{"compound": "Na2SnAs2", "space_group": "P-3m1", "method": "PBEsol", "DOS near EF (about ±0.2 eV) [states/eV per atom]": 0.391}
{"compound": "AgCuAl", "space_group": "I4mm, #107", "method": "HSE06", "DOS near EF (about ±0.2 eV) [states/eV per atom]": 0.178, "mean Fermi velocity ⟨vF⟩ [10⁵ m/s]": 13.20}
{"compound": "WRu3Si4", "space_group": "R3, #146", "method": "LDA", "DOS near EF (about ±0.2 eV) [states/eV per atom]": 0.571}
{"compound": "TiIrRhGa", "space_group": "I-4m2, #119", "method": "PBEsol", "DOS near EF (about ±0.2 eV) [states/eV per atom]": 0.267, "mean Fermi velocity ⟨vF⟩ [10⁵ m/s]": 6.727, "shear modulus (VRH average) [GPa]": 105.9, "polycrystalline Young's modulus (Hill) [GPa]": 276.6, "second-order elastic constant C11 [GPa]": 341.2, "second-order elastic constant C12 [GPa]": 186.4}
{"compound": "NbWMo2", "space_group": "P4/mmm", "method": "PBEsol", "DOS near EF (about ±0.2 eV) [states/eV per atom]": 0.476, "mean Fermi velocity ⟨vF⟩ [10⁵ m/s]": 7.407, "shear modulus (VRH average) [GPa]": 119.8, "polycrystalline Young's modulus (Hill) [GPa]": 312.8, "second-order elastic constant C11 [GPa]": 420.5, "second-order elastic constant C12 [GPa]": 220.8}
{"compound": "PtNO2F6", "space_group": "Cmmm, #65", "system": "at p = 3 GPa", "method": "r2SCAN+D3(BJ)", "DOS near EF (about ±0.2 eV) [states/eV per atom]": 0.521, "DOS spin polarization near EF [%]": -93.65, "largest atomic spin magnetic moment [μ_B]": 0.412}
{"compound": "SrCaLa2Au", "space_group": "P4/mmm, #123", "method": "r2SCAN+SOC", "DOS near EF (about ±0.2 eV) [states/eV per atom]": 1.409}
{"compound": "AuSbSe2", "space_group": "R-3m", "system": "on the lattice of AuIrSe2", "method": "PBEsol", "DOS near EF (about ±0.2 eV) [states/eV per atom]": 0.106}
{"compound": "Ta2V3W", "space_group": "R-3m, #166", "method": "revTPSS", "DOS near EF (about ±0.2 eV) [states/eV per atom]": 0.538}
{"compound": "CoPdB2", "space_group": "Amm2, #38", "method": "PBEsol", "DOS near EF (about ±0.2 eV) [states/eV per atom]": 0.503, "mean Fermi velocity ⟨vF⟩ [10⁵ m/s]": 3.531, "shear modulus (VRH average) [GPa]": 96.04, "polycrystalline Young's modulus (Hill) [GPa]": 257.9, "VRH Poisson's ratio": 0.343, "longitudinal sound speed in the polycrystalline material [km s⁻¹]": 6.781}
{"compound": "HfV2N", "space_group": "P4/nmm, #129", "system": "in the unit cell of TiV2N", "method": "PBEsol", "DOS near EF (about ±0.2 eV) [states/eV per atom]": 0.904}
{"compound": "La4SnGe3", "space_group": "Cm", "system": "-2% biaxial strain in the (010) plane", "method": "PBEsol", "DOS near EF (about ±0.2 eV) [states/eV per atom]": 0.931, "E_strain [meV per atom]": 9.962, "mean in-plane stress σ∥ (positive = tensile) [GPa]": -2.832}
{"compound": "V4NiGa", "space_group": "Cmmm, #65", "system": "in the unit cell of V4AuGa", "method": "PBEsol", "DOS near EF (about ±0.2 eV) [states/eV per atom]": 1.638, "ħω_p (directional average) [eV]": 3.060, "ρ × λ (directional average) [10⁻¹⁶ Ω m²]": 10.23}
{"compound": "Mo2PtAu", "space_group": "Cmmm, #65", "method": "LDA", "DOS near EF (about ±0.2 eV) [states/eV per atom]": 0.891, "mean Fermi velocity ⟨vF⟩ [10⁵ m/s]": 3.792}
{"compound": "NbVPt8", "space_group": "Cmmm", "method": "PBEsol", "DOS near EF (about ±0.2 eV) [states/eV per atom]": 1.020, "shear modulus (VRH average) [GPa]": 100.1, "polycrystalline Young's modulus (Hill) [GPa]": 267.7, "VRH Poisson's ratio": 0.337, "longitudinal sound speed in the polycrystalline material [km s⁻¹]": 4.637, "speed of sound (shear waves, polycrystal) [km s⁻¹]": 2.301}
{"compound": "Ta2Ti3N5", "space_group": "P-6m2, #187", "method": "r2SCAN", "DOS near EF (about ±0.2 eV) [states/eV per atom]": 0.274, "DOS spin polarization near EF [%]": -72.02, "largest atomic spin magnetic moment [μ_B]": 0.583}
{"compound": "ZnAg3", "space_group": "Pmmm", "system": "on the lattice of MgAg3", "method": "HISS", "DOS near EF (about ±0.2 eV) [states/eV per atom]": 0.243, "mean Fermi velocity ⟨vF⟩ [10⁵ m/s]": 12.83}
{"compound": "La2Ni2I", "space_group": "P-6m2, #187", "method": "r2SCAN", "DOS near EF (about ±0.2 eV) [states/eV per atom]": 0.955, "ħω_p (directional average) [eV]": 2.407, "ħω_p,ab [eV]": 2.772, "c-axis Drude plasma frequency [eV]": 1.423, "ρ × λ (directional average) [10⁻¹⁶ Ω m²]": 22.75, "ρλ figure of merit for basal-plane transport [10⁻¹⁶ Ω m²]": 17.51}
{"compound": "Mn4Pt3Ni", "space_group": "P4/mmm, #123", "method": "LDA (VWN)", "DOS near EF (about ±0.2 eV) [states/eV per atom]": 0.610, "DOS spin polarization near EF [%]": -25.74, "largest atomic spin magnetic moment [μ_B]": 3.702}
{"compound": "SrHg2In2", "space_group": "I4/mmm, #139", "system": "in the unit cell of SrHg2Al2", "method": "r2SCAN+rVV10", "DOS near EF (about ±0.2 eV) [states/eV per atom]": 0.309}
{"compound": "MgScPt", "space_group": "Cmcm, #63", "system": "-1.5% equibiaxial strain in (001)", "method": "PBEsol", "DOS near EF (about ±0.2 eV) [states/eV per atom]": 0.626, "E_strain [meV per atom]": 4.787, "mean in-plane stress σ∥ (positive = tensile) [GPa]": -2.809}
{"compound": "ZnPt2Si2", "space_group": "C2/m, #12", "method": "PBEsol", "DOS near EF (about ±0.2 eV) [states/eV per atom]": 0.283, "shear modulus (VRH average) [GPa]": 60.74, "polycrystalline Young's modulus (Hill) [GPa]": 161.9, "VRH Poisson's ratio": 0.333, "longitudinal sound speed in the polycrystalline material [km s⁻¹]": 4.760, "speed of sound (shear waves, polycrystal) [km s⁻¹]": 2.382}
{"compound": "Cu2OSe", "space_group": "I-42d, #122", "method": "PBEsol", "DOS near EF (about ±0.2 eV) [states/eV per atom]": 0.876}
{"compound": "SnGeSi", "space_group": "P3m1, #156", "system": "-2% equibiaxial strain in (0001)", "method": "LDA", "DOS near EF (about ±0.2 eV) [states/eV per atom]": 0.067}
{"compound": "VRu2Si", "space_group": "P4/mmm, #123", "method": "rev-vdW-DF2", "DOS near EF (about ±0.2 eV) [states/eV per atom]": 0.707, "mean Fermi velocity ⟨vF⟩ [10⁵ m/s]": 3.611}
{"compound": "Zr2C", "space_group": "P-3m1, #164", "method": "HSE06", "DOS near EF (about ±0.2 eV) [states/eV per atom]": 0.415}
{"compound": "TiTaRu2", "space_group": "Cmcm, #63", "method": "LDA", "remark": "doubtful: the average over energy may be far from the value at the Fermi level itself, and can even change the other way", "DOS near EF (about ±0.2 eV) [states/eV per atom]": 1.060}
{"compound": "Ta2CoAl3", "space_group": "R-3m, #166", "method": "r2SCAN", "DOS near EF (about ±0.2 eV) [states/eV per atom]": 0.747}
{"compound": "EuFeCoP2", "space_group": "I-4m2, #119", "method": "LDA", "DOS near EF (about ±0.2 eV) [states/eV per atom]": 0.767, "DOS spin polarization near EF [%]": 31.50, "largest atomic spin magnetic moment [μ_B]": 6.553}
{"compound": "Ir3Rh", "space_group": "Pm-3m, #221", "method": "PBEsol", "DOS near EF (about ±0.2 eV) [states/eV per atom]": 1.021, "ħω_p (directional average) [eV]": 9.975, "ρ × λ (directional average) [10⁻¹⁶ Ω m²]": 3.812}
{"compound": "Zr4TiZn", "space_group": "P4/mmm, #123", "method": "WC", "DOS near EF (about ±0.2 eV) [states/eV per atom]": 1.281}
{"compound": "NdOs2Al2B", "space_group": "P4/mmm, #123", "method": "TM", "remark": "doubtful: the cell isn't fully relaxed", "DOS near EF (about ±0.2 eV) [states/eV per atom]": 1.164, "DOS spin polarization near EF [%]": 68.36, "largest atomic spin magnetic moment [μ_B]": 3.072}